DFT results

formula, symmetry, case, method, remark, result
zircon (ZrSiO₄), -, "N substitutional on O neighboring a vacant O site, charge state -1", DFT (r2SCAN), such values missed their lab check, "O 1s binding-energy shift from the defect-free crystal in the initial-state approximation (average of 2 atoms 3.8 Å from the defect center) -0.43 eV; initial-state O 1s BE shift vs. pristine bulk (one atom at 4.0 Å from the defect center, lower-valued of 2 distinct environments there) -0.44 eV; initial-state O 1s core-level shift (CLS, binding-energy scale) from pristine bulk for one atom in the shell 4.0 Å from the defect center, higher in value of the shell's 2 site classes -0.33 eV"
monoclinic HfO₂, "P2₁/c, No. 14", "C substitutional on O neighboring Li at an interstitial site, O site (4 × Hf, 2.14–2.25 Å), q = +1", DFT (r2SCAN), such values missed their lab check, "O 1s initial-state CLS (binding-energy scale, perfect-crystal reference) of one atom at a distance of 3.5 Å from the defect centre 0.16 eV; O 1s initial-state CLS (binding-energy scale, perfect-crystal reference) of one atom at a distance of 3.6 Å from the defect centre 0.00 eV; O 1s initial-state CLS (binding-energy scale, perfect-crystal reference) of one atom at a distance of 3.9 Å from the defect centre 0.46 eV; O 1s initial-state CLS (binding-energy scale, perfect-crystal reference) of one atom at a distance of 5.6 Å from the defect centre 0.35 eV"
ordered Hf₀.₅Zr₀.₅O₂, "Pc, No. 7", "Al substitutional on Hf neighboring a F substitutional on O, polar orthorhombic, layer-by-layer Hf/Zr ordering on (001), defect charge -2, O site (nearest neighbors: 2 Hf at 2.04–2.13 Å, 1 Zr at 2.17 Å)", DFT (r2SCAN), such values missed their lab check, "initial-state O 1s core-level shift (CLS, binding-energy scale) from pristine bulk for one atom in the shell 2.9 Å from the defect center, higher in value of the shell's 2 site classes -0.13 eV; O 1s initial-state CLS (binding-energy scale, perfect-crystal reference) of one atom at a distance of 3.2 Å from the defect centre -0.15 eV; O 1s initial-state CLS (binding-energy scale, perfect-crystal reference) of one atom at a distance of 3.3 Å from the defect centre -0.16 eV; O 1s initial-state CLS (binding-energy scale, perfect-crystal reference) of one atom at a distance of 3.5 Å from the defect centre -0.34 eV; O 1s initial-state CLS (binding-energy scale, perfect-crystal reference) of one atom at a distance of 3.6 Å from the defect centre -0.16 eV; O 1s initial-state CLS (binding-energy scale, perfect-crystal reference) of one atom at a distance of 3.7 Å from the defect centre 0.04 eV"
antiferrodistortive TiSrO₃, -, "Hg substitutional on Ti, charge state -2", DFT (r2SCAN), such values missed their lab check, O 1s binding-energy shift from the defect-free crystal in the initial-state approximation (average of 6 atoms 2.2 Å from the defect center) -0.06 eV
anatase TiO₂, -, "Ni substitutional on Ti, charge state 0", DFT (r2SCAN), "such values missed their lab check; metastable, as the same atoms form a lower defect", "initial-state ΔEB(O 1s) w.r.t. perfect crystal (avg. of 4 atoms at r = 1.9 Å from defect center, lower-valued of 2 site types at this r) 0.29 eV; average initial-state O 1s core-level shift (CLS, binding-energy scale) from pristine bulk for 2 atoms in the shell 1.9 Å from the defect center, higher in value of the shell's 2 environments 0.43 eV; O 1s initial-state CLS (binding-energy scale, perfect-crystal reference) of one atom at a distance of 3.9 Å from the defect centre -0.02 eV; O 1s binding-energy shift from the defect-free crystal in the initial-state approximation (average of 2 atoms 4.2 Å from the defect center) 0.08 eV"
monoclinic ZrO2, P21/c, "Sc on Zr's site next to a vacancy of O, charge -1, on the O site with 4 Zr at 2.15 to 2.27 Å", DFT (r2SCAN), such values missed their lab check, "initial-state O 1s BE shift vs. pristine bulk (one atom at 3.2 Å from the defect center, lower-valued of 2 distinct environments there) -0.42 eV; initial-state O 1s core-level shift (CLS, binding-energy scale) from pristine bulk for one atom in the shell 3.2 Å from the defect center, higher in value of the shell's 2 site classes -0.17 eV; O 1s binding-energy shift from the defect-free crystal in the initial-state approximation (average of 2 atoms 3.4 Å from the defect center) 0.01 eV; O 1s initial-state CLS (binding-energy scale, perfect-crystal reference) of one atom at a distance of 4.2 Å from the defect centre -0.17 eV"
hexagonal La2O3, P-3m1, "Si on La's site next to interstitial O, charge -1, on the O site with 4 La at 2.37 to 2.45 Å", DFT (r2SCAN), such values missed their lab check, "O 1s initial-state CLS (binding-energy scale, perfect-crystal reference) of one atom at a distance of 1.6 Å from the defect centre 0.28 eV; O 1s binding-energy shift from the defect-free crystal in the initial-state approximation (average of 2 atoms 1.7 Å from the defect center) 0.30 eV; O 1s initial-state CLS (binding-energy scale, perfect-crystal reference) of one atom at a distance of 2.4 Å from the defect centre -0.33 eV; O 1s initial-state CLS (binding-energy scale, perfect-crystal reference) of one atom at a distance of 2.6 Å from the defect centre -0.43 eV; initial-state O 1s BE shift vs. pristine bulk (one atom at 3.9 Å from the defect center, lower-valued of 2 distinct environments there) -0.48 eV; average initial-state O 1s core-level shift (CLS, binding-energy scale) from pristine bulk for 2 atoms in the shell 3.9 Å from the defect center, higher in value of the shell's 2 environments -0.39 eV"
β-Ga₂O₃, "C2/m, No. 12", "S substitutional on O neighboring a S substitutional on O, O site (3 × Ga, 1.84–1.94 Å), q = +2", DFT (r2SCAN), such values missed their lab check, "initial-state ΔEB(O 1s) w.r.t. perfect crystal (avg. of 2 atoms at r = 2.8 Å from defect center, lower-valued of 2 site types at this r) 0.53 eV; average initial-state O 1s core-level shift (CLS, binding-energy scale) from pristine bulk for 2 atoms in the shell 2.8 Å from the defect center, higher in value of the shell's 2 environments 0.76 eV; O 1s binding-energy shift from the defect-free crystal in the initial-state approximation (average of 2 atoms 3.4 Å from the defect center) 0.66 eV; O 1s binding-energy shift from the defect-free crystal in the initial-state approximation (average of 2 atoms 3.7 Å from the defect center) 0.93 eV"